| Compound | Method | Remark | Work of separation W_sep [J/m2] |
|---|---|---|---|
| tetragonal YB₄ (001) on top of scheelite CaWO₄ (001) | r2SCAN+rVV10 | this method failed a lab check: work of separation | 1.85 |